Simulation summary

An In atom (bonded to 6 O; to 5 O without the defect; 3.12 Å from the defect) at interstitial H (charge -1; as a hydroxyl; nearest metals Zn at 2.4 Å, Zn at 2.4 Å, Zn at 2.5 Å, In at 2.5 Å and In at 3.1 Å) in a-InZnO (In:Zn = 5:1) was studied in LAK on r²SCAN geometries (remark: such values missed their lab check, which had only other elements; a learned potential made the glass; metals trap two of the electrons, and in HSE06 such forms are almost never as stable as charge +1; includes a lasting rearrangement of the glass), where its quadrupole coupling C_Q of ¹¹⁵In equals -275 MHz.
An In atom (neighbours O at 2.05, 2.16, 2.16, 2.19 and 2.25 Å; nearest metal In at 3.02 Å; 2.42 Å from the defect) at an O vacancy (charge +2; the missing O was bonded to 2 In and 2 Zn; nearest metals Zn at 2.0 Å, In at 2.2 Å, Zn at 2.3 Å, In at 2.4 Å and In at 3.6 Å) in amorphous In-Zn oxide (In:Zn = 2:1) was studied in r²SCAN (remark: such values missed their lab check, which had only other elements; a learned potential made the glass; includes a lasting rearrangement of the glass; the sign means little, as η is near 1), where its quadrupole coupling C_Q of ¹¹⁵In equals -288 MHz and its field-gradient asymmetry η equals 0.95.
An In atom (bonded to 4 O and 1 H; to 5 O without the defect; 1.97 Å from the defect) at an O vacancy holding one H (charge +1; as H on metal; the missing O was bonded to 3 In and 1 Ga; nearest metals In at 2.1 Å, In at 2.1 Å, Ga at 2.4 Å, In at 2.6 Å and In at 3.6 Å) in a-InGaO (In:Ga = 3:1) was studied in LAK on r²SCAN geometries (remark: such values missed their lab check, which had only other elements; a learned potential made the glass), where its quadrupole coupling C_Q of ¹¹⁵In equals -199 MHz.
Within HSE06 on r²SCAN geometries, an In atom (with a share of the trapped electrons; neighbours O at 2.16, 2.17, 2.25, 2.30 and 2.39 Å; nearest metal In at 2.89 Å; 4.62 Å from the defect) at interstitial H (charge -1; as a hydroxyl; nearest metals Ga at 2.5 Å, In at 2.7 Å, In at 2.9 Å, In at 2.9 Å and In at 2.9 Å) in amorphous In-Ga-Zn oxide (In:Ga:Zn = 10:1:1) (remark: such values missed their lab check, which had only other elements; a learned potential made the glass; metals trap two of the electrons, and in HSE06 such forms are almost never as stable as charge +1) is found to have a quadrupole coupling C_Q of ¹¹⁵In of 164 MHz and a field-gradient asymmetry η of 0.66.
Within LAK on r²SCAN geometries, an In atom (bonded to 6 O; 3.66 Å from the defect) at an O vacancy holding one H (charge -1; as H on metal; the missing O was bonded to 2 In, 1 Ga and 1 Zn; nearest metals In at 1.7 Å, Zn at 2.2 Å, Ga at 2.3 Å, In at 3.1 Å and Ga at 3.4 Å) in amorphous In-Ga-Zn oxide (In:Ga:Zn = 2:3:1) (remark: such values missed their lab check, which had only other elements; a learned potential made the glass; it may ionize in a larger cell; metals trap two of the electrons, and in HSE06 such forms are almost never as stable as charge +1; the sign means little, as η is near 1) is found to have a quadrupole coupling C_Q of ¹¹⁵In of -126 MHz.
An In atom (bonded to 6 O; 3.90 Å from the defect) at an O vacancy (charge 0; the missing O was bonded to 1 In and 2 Ga; nearest metals Ga at 1.5 Å, In at 2.1 Å, Ga at 2.1 Å, In at 3.0 Å and In at 3.5 Å) in a-InGaO (In:Ga = 2:1) was studied in LAK on r²SCAN geometries (remark: such values missed their lab check, which had only other elements; a learned potential made the glass), where its quadrupole coupling C_Q of ¹¹⁵In equals -119 MHz.
An In atom (with a share of the trapped electrons; neighbours O at 2.13, 2.23, 2.27 and 2.31 Å; nearest metal In at 2.85 Å; 1.89 Å from the defect) at an O vacancy holding one H (charge -1; as H on metal; the missing O was bonded to 3 In; nearest metals In at 1.7 Å, In at 1.9 Å, In at 2.2 Å, In at 3.3 Å and In at 3.7 Å) in amorphous In₂O₃ was studied in HSE06 on r²SCAN geometries (remark: such values missed their lab check, which had only other elements; a learned potential made the glass; the structure isn't a minimum in HSE06; it may ionize in a larger cell; metals trap two of the electrons, and in HSE06 such forms are almost never as stable as charge +1), where its quadrupole coupling C_Q of ¹¹⁵In equals 220 MHz and its field-gradient asymmetry η equals 0.65.
Within r²SCAN, an In atom (bonded to 6 O at 2.08 to 2.39 Å) in amorphous 3:1:1 indium-gallium-zinc oxide (defect-free, quenched sample 8) (remark: such values missed their lab check, which had only other elements; a learned potential made the glass) is found to have a quadrupole coupling C_Q of ¹¹⁵In of -225 MHz and a field-gradient asymmetry η of 0.18.
An In atom (with a share of the trapped electrons; neighbours O at 2.19, 2.20, 2.23, 2.27 and 2.29 Å; nearest metal In at 2.83 Å; 2.08 Å from the defect) at an O vacancy holding one H (charge -1; as H on metal; the missing O was bonded to 2 In and 2 Ga; nearest metals In at 1.8 Å, Ga at 2.0 Å, In at 2.1 Å, Ga at 2.5 Å and Ga at 3.7 Å) in a-InGaO (In:Ga = 1:2) was studied in r²SCAN (remark: such values missed their lab check, which had only other elements; a learned potential made the glass; metals trap two of the electrons, and in HSE06 such forms are almost never as stable as charge +1), where its quadrupole coupling C_Q of ¹¹⁵In equals -192 MHz and its field-gradient asymmetry η equals 0.77.
An In atom (bonded to 6 O; 3.29 Å from the defect) at an O vacancy with one H 3.5 Å away (charge -1; as H on metal; the missing O was bonded to 1 Ga and 3 Zn; the metals nearest to the vacant site are Zn at 1.5 Å, Ga at 1.7 Å, Zn at 2.0 Å, In at 3.3 Å and Ga at 3.5 Å) in amorphous 3:2:1 indium-gallium-zinc oxide was studied in r²SCAN (remark: such values missed their lab check, which had only other elements; a learned potential made the glass; metals trap two of the electrons, and in HSE06 such forms are almost never as stable as charge +1), where its quadrupole coupling C_Q of ¹¹⁵In equals 186 MHz and its field-gradient asymmetry η equals 0.69.
Within r²SCAN, an In atom (bonded to 6 O at 2.00 to 2.48 Å) in amorphous In-Zn oxide (In:Zn = 1:2) (defect-free, quenched sample 6) (remark: such values missed their lab check, which had only other elements; a learned potential made the glass) is found to have a quadrupole coupling C_Q of ¹¹⁵In of -340 MHz and a field-gradient asymmetry η of 0.64.
Within HSE06 on r²SCAN geometries, an In atom (bonded to 7 O at 2.20 to 2.52 Å) in amorphous 5:1:6 indium-gallium-zinc oxide (defect-free, quenched sample 7) (remark: such values missed their lab check, which had only other elements; a learned potential made the glass) is found to have a quadrupole coupling C_Q of ¹¹⁵In of 142 MHz.